crystal, space group, system, functional, remark, result, measured
ZnTa2O6, P42/mnm, "(001) surface, 9.2 Å film", PBEsol, -, specific surface energy 1.89 J/m^2, -
TiRu2NiAl2, P4mm, "Mo substituting for Ti, 1 in 4", r2SCAN+SOC, -, substitution energy 1.97 eV, -
Y6SiTe3S2, "C2/m, #12", -, rev-vdW-DF2, doubtful: it includes the strain energy of another functional's geometry, ΔEf -1.64 eV atom⁻¹, -
SrMgZn, "P4/nmm, #129", -, r2SCAN+rVV10+SOC, -, mean density of states in a window of roughly ±0.2 eV centred on EF 0.646 states/eV per atom, -
Mo6Cr7, "R-3m, #166", "(10-11) slab, 8.2 Å thick layer", PBEsol, -, specific surface energy 3.41 J/m^2, -
tetragonal BiOBr, P4/nmm, "sheet, 3 layers", HSE06+D3, -, cleavage energy Ecl 0.23 J/m^2, -
linzhiite (iron disilicide), -, "Nb substituting for Si (Nb_Si), 1 out of 16", mBEEF, -, substitution energy 1.39 eV, -
Pt5Ag3, "Cm, #8", "Al substituting for Pt (Al_Pt) (site 1 of 3), 1 out of 20", GAM, -, mean density of states in a window of roughly ±0.4 eV centred on EF 0.703 states/eV per atom, -
uranium oxysulphide, "P4/nmm, #129", "Cl substituting for S (Cl_S), 1 out of 8", r2SCAN, doubtful, mean density of states in a window of roughly ±0.4 eV centred on EF 0.575 states/eV per atom; spin polarization near EF 95.03 %, -
Y2CrAgC, "P4/mmm, #123", "Zr substituting for Y (Zr_Y), 1 out of 12", r2SCAN+rVV10, -, mean density of states in a window of roughly ±0.4 eV centred on EF 0.397 states/eV per atom; spin polarization near EF -3.82 %; net μ_spin per cell 15.3 Bohr magnetons; maximum local spin moment 2.492 Bohr magnetons, -
BaCaFeN2, "C2/m, #12", "(010) slab, 9.9 Å thick layer", HSE06, not the ground state, magnetic moment per atom 0.60 μ_B/atom, -
Hf3Zr4N7, "R3, #146", "Cl substituting for N (Cl_N) (site 2 of 3), 1 out of 14", HSE06, -, mean density of states in a window of roughly ±0.4 eV centred on EF 0.289 states/eV per atom, -
Ga4AsSb3, "Cm, #8", "Al substituting for Ga (Al_Ga) (site 2 of 6), 12.5% Al substitution", r2SCAN+D3(BJ), -, calculated widest gap in the density of states around EF 0.561 eV; calculated E_gap (HOMO-LUMO) 0.561 eV, "undoped GaAs0.25Sb0.75 (alloy, F-43m): band gap 0.68 eV (polycrystal, 300 K, optical)"
Hf2ZrSe2Te4, "P3m1, #156", "P substituting for Se (P_Se) (next to 3 Zr), 1 out of 8", HSE06+D3(BJ), -, mean density of states in a window of roughly ±0.4 eV centred on EF 0.123 states/eV per atom, -
V4WRu, "P4/mmm, #123", -, PBEsol, -, minimum optical phonon frequency ω_min at the Γ point (imaginary modes negative) 89.73 1/cm, -
MgRhPdZn, "F-43m, #216", "Cd substituting for Mg (Cd_Mg), 1 out of 8", r2SCAN, -, "cell parameter a 6.117 Å; ⟨dNN⟩ (dopant site, 8-fold coordination) 2.683 Å; relative change in volume per atom 0.841 %", -
BeGeSb2, I-42d, -, PBEsol, -, bulk modulus B 58 GPa, -
NbPt2Pd6, "C2/m, #12", "(100) slab, 11.1 Å thick layer", HSE06, doubtful: it includes the strain energy of another functional's geometry, specific surface energy 1.60 J/m^2, -
ZrTi4VN6, "P1, #1", "neutral vanadium-on-Ti antisite (site 4 of 4), 36-site supercell", r2SCAN+D3(BJ)-ATM, -, mean density of states in a window of roughly ±0.4 eV centred on EF 0.402 states/eV per atom, -
Au3GaSn, "P2_1/m, #11", "(010) slab, 8.4 Å thick layer", HSE06, doubtful: it includes the strain energy of another functional's geometry, specific surface energy 0.70 J/m^2, -
ScInS3, -, "La substituting for Sc in a sheet, 1 in 4", r2SCAN, -, "cell parameter a 3.958 Å; b-axis lattice constant 6.575 Å; thickness between the outermost atoms 7.714 Å; ⟨dNN⟩ (dopant site, 6-fold coordination) 2.850 Å; change in the in-plane area per atom 3.962 %", -
Ge2SiC, Pm, "neutral Ge vacancy (site 2 of 6), 24-atom cell", HSE06, -, mean density of states in a window of roughly ±0.4 eV centred on EF 0.110 states/eV per atom, -
RhMoO5, "Pmma, #51", -, PBEsol, -, mean density of states in a window of roughly ±0.4 eV centred on EF 0.357 states/eV per atom; spin polarization near EF 8.29 %; maximum local spin moment 0.156 Bohr magnetons, -
AlNbC2, "R-3m, #166", "(11-20) slab, 4.7 Å thick layer", mBEEF, -, mean density of states in a window of roughly ±0.2 eV centred on EF 0.417 states/eV per atom, -